Simulation summary

At the rev-vdW-DF2 level, an ordered monolayer of the thiol C6H5F9S (R-SH → RS* + ½ H2, R = 1H,1H,2H,2H-perfluorohexyl) on bare Ru(0001) (2.27 molecules per nm², 1 per cell) shows a number of gauche bonds in the tails of 0 per cell, a mean number of bonds to the surface of 3 per molecule and a mean bond length from the molecule's S to the surface's Ru of 2.30 Å.
According to rev-vdW-DF2, an ordered monolayer of the amine C12H27N (R-NH2 → RNH2*, R = dodecyl) on bare monoclinic ZrO2(001) (2.48 molecules per nm², 2 per cell) (remark: includes a rearrangement of the surface) has a number of gauche bonds in the tails of 0 per cell, a mean number of bonds to the surface of 1 per molecule and a mean bond length from the molecule's N to the surface's Zr of 2.36 Å.
According to rev-vdW-DF2, an ordered monolayer of the thiol C11H25NS (R-SH → RS* + ½ H2, R = 11-aminoundecyl) on bare Ir(111) (5.24 molecules per nm², 1 per cell) has a number of gauche bonds in the tails of 0 per cell, a mean number of bonds to the surface of 3 per molecule and a mean bond length from the molecule's S to the surface's Ir of 2.55 Å.
At the rev-vdW-DF2 level, an ordered monolayer of the phosphonic acid C8H19O3P (R-PO(OH)2 → RPO3H* + ½ H2, R = octyl) on bare θ-TaN(0001), ending in Ta (3.84 molecules per square nanometre, with 2 in the computational cell) (remark: a head's P has sunk onto the metal, so it's no plain phosphonate; a packing that reacted further is lower, so the layer may not last; a proton has passed between the heads, so the equation gives their average form) shows a number of gauche bonds in the tails of 0 per cell, a mean number of bonds to the surface of 3 per molecule and a mean bond length from the molecule's O to the surface's Ta of 2.12 Å.
At the rev-vdW-DF2 level, an ordered monolayer of the alkyne C6H10 (R-C≡CH → RCC* + ½ H2, R = butyl) on bare Ag(111) (5.56 molecules per nm², 2 per cell) shows a number of gauche bonds in the tails of 0 per cell, a mean number of bonds to the surface of 3 per molecule and a mean bond length from the molecule's C to the surface's Ag of 2.28 Å.
At the rev-vdW-DF2 level, an ordered monolayer of the amine C10H6F17N (R-NH2 → RNH2*, R = 1H,1H,2H,2H-perfluorodecyl) on clean Pd(111) single-crystal surface (3.81 molecules per square nanometre, with 1 in the computational cell) (remark: r2SCAN+rVV10's magnetism here may be an artefact) shows a number of gauche bonds in the tails of 0 per cell, a mean number of bonds to the surface of 1 per molecule and a bond length from the molecule's N to the surface's Pd of 2.19 Å.
At the rev-vdW-DF2 level, an ordered monolayer of the sulfonic acid C8H18O3S (R-SO3H → RSO3* + H*, R = octyl, H* on a surface anion) on bare wurtzite ZnO(10-10) (2.39 molecules per nm², 2 per cell) shows a number of gauche bonds in the tails of 0 per cell, a mean number of bonds to the surface of 2 per molecule and a mean bond length from the molecule's O to the surface's Zn of 2.01 Å.
According to rev-vdW-DF2, an ordered monolayer of the phosphonic acid C12H27O3P (R-PO(OH)2 → RPO3H* + ½ H2, R = dodecyl) on bare β-Mo2N(001) (3.69 molecules per nm², 2 per cell) (remark: r2SCAN+rVV10's magnetism here may be an artefact; protons moved, so the layer isn't quite the equation's product) has a number of gauche bonds in the tails of 0 per cell, a mean number of bonds to the surface of 3 per molecule and a mean bond length from the molecule's O to the surface's Mo of 2.17 Å.
According to rev-vdW-DF2, an ordered monolayer of the aminosilane C8H21NSi (O-H* + R-SiMe2(NMe2) → O-SiMe2R* + HNMe2, R = butyl) on Si(111), with one OH on each top Si atom (3.13 molecules per square nanometre, with 2 in the computational cell) has a number of gauche bonds in the tails of 0 per cell, a mean number of bonds to the surface of 1 per molecule and a mean bond length from the molecule's Si to the surface's O of 1.67 Å.
At the rev-vdW-DF2 level, an ordered monolayer of the carboxylic acid C9H18O2 (R-COOH → RCOO* + ½ H2, R = octyl) on bare tetragonal W2N(001), of the β-Mo2N type (3.64 molecules per nm², 2 per cell) shows a number of gauche bonds in the tails of 0 per cell, a mean number of bonds to the surface of 2 per molecule and a mean bond length from the molecule's O to the surface's W of 2.11 Å.
At the rev-vdW-DF2 level, an ordered monolayer of the thiol C4H10S (R-SH → RS* + ½ H2, R = butyl) on clean Cu(110) single-crystal surface (3.72 molecules per square nanometre, with 1 in the computational cell) (remark: without the metal adatoms that real thiolates bind) shows a number of gauche bonds in the tails of 0 per cell, a mean number of bonds to the surface of 2 per molecule and a mean bond length from the molecule's S to the surface's Cu of 2.29 Å.
At the rev-vdW-DF2 level, an ordered monolayer of the phosphonic acid C10H6F17O3P (R-PO(OH)2 → RPO3H* + H*, R = 1H,1H,2H,2H-perfluorodecyl, H* on a surface anion) on bare (10-10) surface of AlN (2.59 molecules per square nanometre, with 2 in the computational cell) (remark: protons moved, so the layer isn't quite the equation's product) shows a number of gauche bonds in the tails of 0 per cell, a mean number of bonds to the surface of 2 per molecule and a mean bond length from the molecule's O to the surface's Al of 1.76 Å.
At the rev-vdW-DF2 level, an ordered monolayer of the aminosilane C15H36N2Si (O-H* + R-SiMe2(NMe2) → O-SiMe2R* + HNMe2, R = 11-aminoundecyl) on α-quartz SiO2(0001) with a surface concentration of geminal silanols of 9.7 × 10¹⁴ cm⁻² (2.44 molecules per square nanometre, with 2 in the computational cell) shows a number of gauche bonds in the tails of 0 per cell, a mean number of bonds to the surface of 1 per molecule and a mean bond length from the molecule's Si to the surface's O of 1.70 Å.
According to rev-vdW-DF2, an ordered monolayer of the carboxylic acid C13H23F3O2 (R-COOH → RCOO* + H*, R = 12,12,12-trifluorododecyl, H* on a surface anion) on pristine m-HfO2(001) (2.53 molecules per square nanometre, with 2 in the computational cell) (remark: includes a rearrangement of the surface) has a number of gauche bonds in the tails of 0 per cell, a mean number of bonds to the surface of 2 per molecule and a mean bond length from the molecule's O to the surface's Hf of 2.18 Å.
At the rev-vdW-DF2 level, an ordered monolayer of the aminosilane C15H33NSi (O-H* + R-SiMe2(NMe2) → O-SiMe2R* + HNMe2, R = undec-10-enyl) on 4H-SiC (0001) bearing a single OH on each uppermost Si atom (2.44 molecules per square nanometre, with 1 in the computational cell) (remark: on the hexagonally stacked one of this polytype's two terraces) shows a number of gauche bonds in the tails of 0 per cell, a mean number of bonds to the surface of 1 per molecule and a bond length from the molecule's Si to the surface's O of 1.68 Å.
According to rev-vdW-DF2, an ordered monolayer of the aminosilane C12H29NSi (O-H* + R-SiMe2(NMe2) → O-SiMe2R* + HNMe2, R = octyl) on hydroxylated α-Al2O3(1-102) with 4.1 terminal and 4.1 bridging OH per nm² (2.74 molecules per square nanometre, with 2 in the computational cell) has a number of gauche bonds in the tails of 0 per cell, a mean number of bonds to the surface of 1 per molecule and a mean bond length from the molecule's Si to the surface's O of 1.65 Å.